Calculated properties

compound	space group	system	functional	remark	result
ordered CdS0.25Se0.75	R3m	+2% biaxial strain parallel to (0001)	r²SCAN	-	E(ε) − E(0) 6.027 meV per atom; direction-averaged in-plane stress σip (positive for tension) 1.708 GPa
K3GeSe3	C2/m	-2.4% biaxial strain in the (010) plane	PET-MAD-S 1.6+D3(BJ) (machine-learned potential)	-	E(ε) − E(0) 5.709 meV per atom; direction-averaged in-plane stress σip (positive for tension) -1.288 GPa
Na2TlInBr4	P2/m	-3% uniaxial strain along [100]	N12	-	E(ε) − E(0) 1.728 meV per atom; uniaxial tensile stress (negative in compression) -0.488 GPa
chalcopyrite ZnSiP2	-	(001) biaxial strain, ε∥ = +1.5%, ε⊥ = 0	SOGGA11	-	E(ε) − E(0) 4.695 meV per atom; direction-averaged in-plane stress σip (positive for tension) 2.759 GPa
rhombohedral Bi2Se3	R-3m	under uniaxial strain of +2.4% in the [11-20] direction	PET-OMAD-S+D3(BJ) (machine-learned potential)	-	E(ε) − E(0) 1.982 meV per atom; uniaxial tensile stress (negative in compression) 0.964 GPa
thortveitite-type Sc2Si2O7	-	(001) biaxial strain, ε∥ = +2.4%, ε⊥ = 0	r²SCAN	-	E(ε) − E(0) 15.21 meV per atom; direction-averaged in-plane stress σip (positive for tension) 8.400 GPa
Al1 As4 In4 P1	Imm2	under uniaxial strain of +2% in the [100] direction	GGA-PBEsol	-	E(ε) − E(0) 2.586 meV per atom; uniaxial tensile stress (negative in compression) 1.556 GPa
In3Ga2As4Sb	R3m	-1% biaxial strain in the (0001) plane	GGA-PBEsol	-	E(ε) − E(0) 1.974 meV per atom; direction-averaged in-plane stress σip (positive for tension) -1.180 GPa
Ge2 S3 Se1 Sn2	R3m	strained +1.12% in shear between [1-100] and [0001]	HSE06	doubtful: it relaxed to a cell whose proportions differ from the given one's by over 8%	E(ε) − E(0) 0.215 meV per atom; shear stress σs 0.292 GPa
AlNbO4	Pnc2	+2.4% uniaxial strain along [100]	SevenNet-0 (machine-learned potential)	-	E(ε) − E(0) 4.751 meV per atom; uniaxial tensile stress (negative in compression) 6.122 GPa
B3N2As	I-4m2	+2.25% uniaxial strain along [110]	GFN1-xTB (tight binding)	-	E(ε) − E(0) 5.349 meV per atom; uniaxial tensile stress (negative in compression) 9.301 GPa
Se2 Tl1 Y1	P6_3/mmc	+2% biaxial strain parallel to (0001)	PET-OMat-S (machine-learned potential)	-	E(ε) − E(0) 5.246 meV per atom; direction-averaged in-plane stress σip (positive for tension) 1.397 GPa